Simulation summary

optB88-vdW//rev-vdW-DF2 predicts that *CH3NHC → *CH3NC + *H over Cu(111) (remark: not checked against measurements) has a reaction energy at infinite separation of the adsorbed species of -0.03 eV. optB88-vdW//rev-vdW-DF2 gives Ir(acac)3* → Ir(acac)2* + acac* on O-precovered Ir(111) (5.0 O/nm²) (1.61 nm² cell, acac: acetylacetonate) (remark: the same calculation in rev-vdW-DF2 missed its lab check on clean surfaces' barriers; DFT didn't follow the whole path) a barrier height from the adsorbed reactant to the transition state of 1.11 eV. r²SCAN+rVV10 predicts that a bilayer of α-In2Se3-type Ga2S3 (fourfold side down) on α-In2Se3-type Ga2S3 (fourfold side up) sliding from AcBbA BcCaB to AcBbA CaAbC stacking (sites lettered from the bottom, anions in capitals) (remark: not checked against measurements; a change to the β form may be easier than sliding) has an E_barrier for interlayer sliding of 14.25 meV per unit cell and an interlayer sliding barrier per unit area of 1.275 meV/Å². LAK on r²SCAN geometries predicts that an In atom (bonded to 5 O; 2.63 Å from the defect) at an O vacancy holding one H (charge -1; as H on metal; the missing O was bonded to 3 In and 1 Ga; nearest metals Ga at 1.3 Å, In at 1.7 Å, In at 2.6 Å, In at 2.6 Å and In at 3.7 Å) in a-InGaO (In:Ga = 3:1) (remark: such values missed their lab check, which had only other elements; a learned potential made the glass; metals trap two of the electrons, and in HSE06 such forms are almost never as stable as charge +1) has a ¹¹⁵In quadrupolar coupling constant C_Q of -191 MHz. r2SCAN gives S replacing O in beta-Ga2O3 (charge 0, on the O site with 3 Ga at 1.84 to 1.94 Å, atom: O with 3 Ga at 1.85 to 1.95 Å, 2.8 Å from the defect) a ground-state partial charge on oxygen from Bader analysis of -1.29 e and a Bader charge difference Δq of O (defective minus pristine crystal) of 0.01 e. scalar-relativistic PBE0 gives an isolated pair of neutral In and Xe atoms (lowest electronic state found, relative to the separate atoms) (remark: not checked against measurements) a two-body interaction energy at 0.8 Å separation of 756.7 eV, a two-body interaction energy at 0.9 Å separation of 483.2 eV, a two-body interaction energy at 1 Å separation of 308.6 eV, a two-body interaction energy at 1.1 Å separation of 200.0 eV, a two-body interaction energy at 1.2 Å separation of 132.8 eV and a two-body interaction energy at 1.3 Å separation of 90.24 eV. HSE06 gives substitutional F at the O site in a-InGaZnO with In:Ga:Zn = 2:2:1 (oxygen position formerly bound to gallium (1.79 Å) and indium (2.10, 2.12 Å), electron chemical potential at the CBM, atomic references ½F2 and ½O2) (remark: a learned potential made the glass; not checked against measurements; one site in one model) a formation energy in charge state +1 of -0.55 eV and a formation energy in charge state -1 of 0.68 eV. ωB97M-V//r²SCAN+rVV10 gives HfCl4 adsorbed on adsorbate-free amorphous HfO2 (in-plane cell area 1.19 nm²) (remark: not checked against measurements; one patch of a glass that a learned potential made; the adsorbed molecule has a nearly broken bond) an adsorption energy for molecular (undissociated) adsorption, negative if favorable of -3.96 eV. optB88-vdW//r²SCAN+rVV10 gives the reaction MoO2Cl2 → MoOCl2* + O* at a full inhibitor layer of hexanethiol (bound by HexSH → C6H13* + S* + ½ H2; 2.6 per nm²) on clean Mo(110) (in-plane cell area 1.54 nm²) (remark: not checked against measurements; other bonds change too; the inhibitors move aside, over an unknown barrier) a reaction energy to the adsorbed products, relative to the separated reactants of -2.40 eV. rev-vdW-DF2 predicts that the reaction Mo(NH2)F* → MoF* + NH2* on Mo/N-terminated β-Mo2N(001) has a d(Mo–N) at the transition state for the bond being cleaved of 2.95 Å, a magnitude of the imaginary frequency at the transition state in the rigid-slab approximation of 160 1/cm, a q_Bader(ads) at the TS of -0.45 e and a ZPVE correction to the forward barrier height of -0.05 eV. LDA + Kubo-Greenwood on PBEsol geometries predicts that randomly located hydrogen interstitial defects (H_i) in MoSi2 (space group No. 139) (defect-to-lattice-site ratio 5.8:100, frozen ions, orientationally averaged) (remark: not checked against measurements; the extrapolation to zero broadening is over 20% unsure; may be somewhat high, as the method gives the perfect crystal a resistivity too; the host has few or slow carriers, so it may be off severalfold) has a residual electrical resistivity of 11.3 uOhm cm and a residual resistivity per unit defect concentration of 1.9 μΩ cm per % of sites. HSE06 on r²SCAN+rVV10 geometries predicts that polar orthorhombic (Pca21) HfO2 with Al on 6.25% of the cation sites and compensating vacancies on 1.56% of the O sites (on a (001) polar-phase template at -1% epitaxial strain, in its own energetically favored orientation, one Hf30Al2O63 quasirandom configuration) (remark: not checked against measurements) has a calculated band-gap energy (counting any defect levels) of 5.45 eV. HSE06 on r²SCAN+rVV10 geometries predicts that tetragonal P42/nmc ZrO2 with Sc substituting 18.8% of the cation sites and charge-compensating vacancies on 4.69% of the O sites (zero pressure, one Zr26Sc6O61 SQS) (remark: not checked against measurements) has a calculated band-gap energy (counting any defect levels) of 5.50 eV. scalar-relativistic PBE0 gives an isolated neutral K–Co atom pair (lowest-lying state found, unrestricted orbitals) (remark: unlike r2SCAN's) a net unpaired electron count at an internuclear distance of 1.5 Å of 2. transition-state theory with Eckart tunneling on r²SCAN-D4//ωB97X-D3(BJ) gives the gas-phase ligand exchange Nb((CH3)3CN)(N(CH3)2)3 + SiH2Cl2 → Nb((CH3)3CN)(N(CH3)2)2Cl + SiH2ClN(CH3)2 (remark: not checked against measurements; overstated, as the saddle lies below the reactants) a log₁₀ of the second-order rate constant (cm³ molecule⁻¹ s⁻¹) in the infinite-pressure limit at 100 °C of -17.2, a log₁₀ of the second-order rate constant (cm³ molecule⁻¹ s⁻¹) in the infinite-pressure limit at 200 °C of -17.0, a log₁₀ of the second-order rate constant (cm³ molecule⁻¹ s⁻¹) in the infinite-pressure limit at 300 °C of -16.8 and a log₁₀ of the second-order rate constant (cm³ molecule⁻¹ s⁻¹) in the infinite-pressure limit at 400 °C of -16.7. rev-vdW-DF2//r²SCAN+rVV10 gives HfCl4 adsorbed on a full inhibitor layer of butylphosphonic acid (bound by BuPO3H2 + OH* → PC4H10O3* + H2O; 3.4 per nm²), less one molecule per cell, on amorphous TiO2 with 4.1 OH per nm² (1.46 nm² cell) (remark: not checked against measurements; a better pose may have been missed; one patch of a glass that a learned potential made; the reference layer relaxed to a lower form) an adsorption energy for molecular (undissociated) adsorption, negative if favorable of -1.17 eV. PBEsol gives the band of the in-plane vibration of H bonded to three Ru (the lower in wavenumber of 2 such; one mode per cell) at the reacting site after the step EtSH → SEt* + H* (EtSH dissociates at a bond to H) on clean Ru(0001) (1.0 nm² per periodic cell) (remark: not checked against measurements; the product may have lower forms) an infrared band strength per cell for out-of-plane polarisation of 0.0 km/mol. r²SCAN+rVV10 predicts that an O atom (bonded to C, and to Si of the surface) of intact adsorbed EtCOOH on clean CoSi2(111) with the surface stacking sequence Si/Co/Si (at a coverage of 0.91/nm²) (remark: at best metastable, as a reacted form is lower) has an O–C bond length of 1.26 Å, an O–Si bond length to the surface of 1.81 Å and a perpendicular height above the outermost heavy atom of the adsorbate-free substrate of 1.7 Å. r²SCAN ΔSCF gives an O atom (neighbours Ga at 1.81 Å (which has 4 O), In at 2.09 Å (5 O), In at 2.15 Å (5 O), Zn at 2.37 Å (5 O)) in InGaZnO4 in a low-density amorphous state at 5.53 g/cm³ (quenched sample no. 8, free of defects) (remark: not checked against measurements; a learned potential made the glass) an O 1s core-level binding energy shift relative to the O average in the defect-free film of 0.09 eV. ωB97M-V//ωB97X-D3(BJ) predicts that the gas-phase dissociative electron attachment e⁻ + La(tBu)Cl2 → La(tBu)Cl⁻ (rearranged) + Cl (remark: not checked against measurements) has a reaction threshold energy from thermochemistry at 0 K of 4.56 eV. transition-state theory on ωB97M-V//PBE0-D3(BJ) predicts that the gas-phase reaction GeH3Cl → GeH2 + HCl (remark: not checked against measurements) has a log10 k_uni (s⁻¹) in the high-pressure limit at 200 °C of -11.2, a log10 k_uni (s⁻¹) in the high-pressure limit at 300 °C of -6.7 and a log10 k_uni (s⁻¹) in the high-pressure limit at 400 °C of -3.6. r²SCAN-D4//ωB97X-D3(BJ) predicts that the gas-phase ion-pair formation e⁻ + S(OH)(OEt) → S(OH)⁻ + OEt⁺ (rearranged) + e⁻ (remark: not checked against measurements) has a reaction threshold energy from thermochemistry at 0 K of 7.50 eV. BEEF-vdW on rescaled rev-vdW-DF2 geometries predicts that Cu substituting for one Ru atom at a depth of 4.2 Å in Al/Ru-terminated RuAl(110) (remark: the same calculation in rev-vdW-DF2 missed its lab check on pure metals) has a formation energy of substitutional Cu on the Ru site (referenced to the elemental solids) of 0.38 eV. LAK on r²SCAN geometries gives a Ga atom (bonded to 4 O; 3.80 Å from the defect) at interstitial H (charge +1; as a hydroxyl; nearest metals Zn at 2.4 Å, In at 2.4 Å, Zn at 2.5 Å, Zn at 2.7 Å and Zn at 2.7 Å) in amorphous In-Ga-Zn oxide (In:Ga:Zn = 1:3:2) (remark: such values missed their lab check; a learned potential made the glass) a C_Q(⁷¹Ga) of 5.8 MHz. r²SCAN-D4//ωB97X-D3(BJ) predicts that the gas-phase dissociative ionization e⁻ + GeCl3(NEtMe) → GeCl3 + NEtMe⁺ (rearranged) + 2 e⁻ (remark: not checked against measurements) has a reaction threshold energy from thermochemistry at 0 K of 8.09 eV. r2SCAN predicts that a Ga atom (bonded to 4 O; 3.76 Å from the defect) at an O vacancy (charge +2; the missing O was bonded to 1 Ga and 2 Zn; nearest metals Zn at 2.1 Å, Ga at 2.5 Å, Zn at 2.5 Å, Ga at 2.6 Å and Ga at 3.7 Å) in amorphous Ga-Zn oxide (Ga:Zn = 1:2) (remark: not checked against measurements; a learned potential made the glass; without the cell's charged background, about 0.2 eV higher per unit of positive charge; with the core hole its sign may differ) has an initial-state ΔBE(Ga 1s) vs. the Ga mean in the defect-free film of -0.06 eV and an initial-state Ga 1s core-level shift (CLS) from the same atom's binding energy in the pristine structure of -0.10 eV. DD-RSH-CAM predicts that an interstitial As atom in zinc blende InSb (remark: a lower state may be missing; this method missed its lab check) has a highest stable defect charge state of 1 e and a lowest value of q among the stable charge states of 0.00 e. r²SCAN with HSE06 band edges gives Pd replacing Si in alpha-Si3N4 (Wyckoff position 6c, coordinated by 4 N at an average distance of 1.74 Å) (remark: less sure for a partly filled d or f shell; an unsure finite-size correction; a charge may not be stable; the host's gap may be too narrow) a charge-state transition level (2−/3−) referenced to the VBM of 4.54 eV, a charge-state transition level (2−/3−) under the CBM of 1.59 eV, a charge-state transition level (3−/4−) referenced to the VBM of 4.70 eV and a charge-state transition level (3−/4−) under the CBM of 1.43 eV. ωB97M-V//ωB97X-D3(BJ) gives the gas-phase protolysis Cu(acac)2 + HCl → Cu(acac)Cl + Hacac (Hacac: acetylacetone (enol), acac: acetylacetonate) a κ_Eckart (highest TS, 100 °C) of 1, a κ_Eckart (highest TS, 200 °C) of 1, a κ_Eckart (highest TS, 300 °C) of 1 and a κ_Eckart (highest TS, 400 °C) of 1. ωB97M-V//ωB97X-D3(BJ) gives the gas-phase dissociation YOCl⁻ → YCl + O⁻ (remark: not checked against measurements) a D(0 K) of 6.30 eV. transition-state theory on r²SCAN+rVV10 predicts that H2 adsorbed on θ-TaN(0001), with a full layer of NH in the places of the next N (in-plane cell area 0.89 nm²) (remark: not checked against measurements) has a log10(k_des/s⁻¹) for molecular desorption at 350 °C of 13.0 and a log10(k_des/s⁻¹) for molecular desorption at 450 °C of 12.9. ωB97X-D3(BJ) gives gaseous Cu(NH2)(acac) (name: (acetylacetonato)(amido)copper) a net Hirshfeld charge on the Cu atom of 0.56 e, a Hirshfeld charge of the amido ligand of -0.21 e, a q_Hirshfeld(acac) of -0.36 e, a Hirshfeld spin population on the Cu atom of 0.54, a sum of Hirshfeld atomic spin populations over the amido ligand of 0.36 and a Hirshfeld spin population on the acetylacetonato ligand of 0.10.